tetragonal Ni5InP (P4/mmm, #123) was studied in DFT-r2SCAN, where its atomic volume equals 12.1 Å^3/atom.
Within DFT-r2SCAN, tetragonal TiMoB2O8 (I-4m2, #119) is found to have an atomic volume of 8.4 Å^3/atom.